Simulation summary

amorphous SiO2 with an OH coverage of 4.1 nm⁻², etch step (*O)SiF3 + HF(g) → *OH + SiF4(g) (HF breaking the last Si-O back bond; once the site has reacted with 2 HF), Si site with initial d(Si–F) = 1.57, 1.57, 1.57 Å and d(Si–O) = 1.59 Å, 1.45 nm² supercell by r²SCAN+rVV10 (remark: this method missed its lab check on barriers; one patch of a glass that a learned potential made; one site of one small amorphous model; the surface is metastable, as it has a lower form) -> intrinsic activation energy (relative to the adsorbed reactant) 1.38 eV, relative energy of the transition state, with the separated reactants as zero 0.56 eV, activation energy of the reverse reaction, measured from the adsorbed products 0.94 eV
amorphous Si3N4 with 4.3 NH2 and 4.3 NH per nm², reaction N-H* + Mo(NtBu)2(NMe2)2 → N-Mo(NtBu)2(NMe2)* + HNMe2 (Mo(NtBu)2(NMe2)2 = bis(tert-butylimido)bis(dimethylamido)molybdenum) at a full inhibitor layer of acetylacetone (enol) (bound by Hacac + NH2* → C5H7O2* + NH3; 3.4 per nm²), less one molecule per cell,, 1.16 nm² cell by r²SCAN+rVV10 (remark: not checked against measurements; crowded by its periodic images; from a constrained structure, not a true saddle; its edge-sharing tetrahedra may be unusually reactive; one patch of a glass that a learned potential made; the slab has a lower form) -> E_a from the adsorbed state 3.25 eV
pristine Pt(111), reaction MoOF4 → MoOF3* + F*, surface cell area 1.07 nm² by RPBE//r²SCAN+rVV10 (remark: r2SCAN+rVV10 missed its lab check on barriers; its electronic state is in doubt) -> E_a from the adsorbed state 1.20 eV, transition-state level, with the zero of energy at the separated reactants 1.61 eV
H-saturated Si(100)-2×1 (two H per dimer, one on each Si), reaction Si-H* + Si2H6 → Si-SiH3* + SiH4 (ligand exchange on a hydrogen-ended surface), cell area 1.18 nm² by r²SCAN+rVV10 (remark: not checked against measurements) -> E_a (from the adsorbed state) 2.19 eV, energy of the activated complex with the isolated reactants taken as zero 1.84 eV, reverse barrier height measured from the adsorbed product state 2.30 eV, overall barrier E_b (biggest climb from any state to a downstream state, up to and including desorption) 2.19 eV
clean Ge(001)-2×1, strained by −3.0% in its plane, reaction GeH4(g) → GeH3* + H* (dissociative adsorption) at the two atoms of one dimer (bare Ge and bare Ge), 2.41 nm² cell by rev-vdW-DF2//r²SCAN+rVV10 (remark: r2SCAN+rVV10 missed its lab check on barriers) -> activation barrier from the adsorbed state 0.73 eV, ΔE‡ measured from the infinitely separated reactants 0.45 eV, backward reaction barrier 1.73 eV, maximum uphill energy along the reaction pathway, from any state to any later one 0.73 eV
amorphous SiO2 with one OH group to six Si (modelled as Si36O75H6), reaction Si-O + NH3 → Si-NH2 + H-O of one molecule with one Si-O bond, at the bond with the lowest transition state found by rev-vdW-DF2 on r²SCAN+rVV10 geometries (remark: barely checked against measurements; the glass is a bond-switching model; probably about 0.2 eV too low, to judge by coupled cluster on molecules) -> energy barrier relative to the most stable pre-reaction complex at the bond 0.81 eV
amorphous-phase Al2O3, reaction Al-O + CH3OH → Al-OCH3 + H-O of one molecule with one Al-O bond, one representative bond of length 1.81 Å between the attacked Al (bound to 4 O) and the departing O (bound to 4 Al, at 105°, 106° and 109° to the bond) by PBE0-D3(BJ) on r²SCAN+rVV10 geometries (remark: barely checked against measurements; a learned potential made the glass; other bonds change too; probably about 0.2 eV too low, to judge by coupled cluster on molecules; the search is unsure in glasses with a metal; includes the molecule's move from another atom, where it may react more easily; a higher saddle may lie on the way) -> energy barrier relative to the most stable pre-reaction complex at the bond 1.52 eV
amorphous TiO2 with 4.1 OH/nm², reaction O-H* + RuCpEt(CO)2 → O-Ru(C5H5)(CO)2* + C2H6 (RuCpEt(CO)2 = dicarbonyl(cyclopentadienyl)(ethyl)ruthenium), surface cell area 1.46 nm² by ωB97M-V//r²SCAN+rVV10 (remark: r2SCAN+rVV10 missed its lab check on barriers; one patch of a glass that a learned potential made) -> E_a from the adsorbed state 1.14 eV, transition-state level, with the zero of energy at the separated reactants 0.10 eV
H-terminated Si(001)-(2×1) with one subsurface Ge atom directly below the reaction site, reaction GeH4(g) + H* → GeH3* + H2(g) (exchange with a surface group; the molecule's Ge atom gives one of its own H atoms to the leaving group, and takes the surface's) at a surface Si atom, 2.36 nm² supercell by ωB97M-V//r²SCAN+rVV10 (remark: not checked against measurements; a lower path may exist) -> activation barrier from the adsorbed state 2.26 eV, ΔE‡ measured from the infinitely separated reactants 1.99 eV, reverse reaction barrier relative to the adsorbed product state 2.32 eV, max(E_j − E_i) over all states i and later states j of the reaction path, including the desorbed state 2.26 eV
bare Ru(0001) surface, reaction WF6 → WF5* + F* (dissociative adsorption), 1.01 nm² supercell by rev-vdW-DF2//r²SCAN+rVV10 (remark: r2SCAN+rVV10 missed its lab check on barriers; a higher saddle may lie on the way; the saddle covers only a later part of the step) -> activation barrier from the adsorbed state 0.08 eV, ΔE‡ measured from the infinitely separated reactants -0.54 eV, backward reaction barrier 0.23 eV
otherwise clean Si(001)-(2×1) with one subsurface C atom directly below the reaction site, reaction SiH2* → SiH* + H* (decomposition of an adsorbed fragment; the group's H moves to a surface Si atom that is bonded to its site) bridging neighbouring atoms of two dimers in one row (Si and Si), 2.36 nm² supercell by HSE06-D3(BJ)//r²SCAN+rVV10 (remark: r2SCAN+rVV10 missed its lab check on barriers; a state with two lone dangling bonds may have a lower, spin-polarized form) -> ΔE‡ 0.66 eV, backward reaction barrier 0.73 eV
pristine W(110), reaction AlMe2(OiPr) → AlC4H10O* + CH3* (AlMe2(OiPr) = isopropoxodimethylaluminium), surface cell area 1.13 nm² by r²SCAN+rVV10 (remark: this method missed its lab check on barriers; an unconfirmed saddle) -> E_a from the adsorbed state 0.02 eV, transition-state level, with the zero of energy at the separated reactants -2.98 eV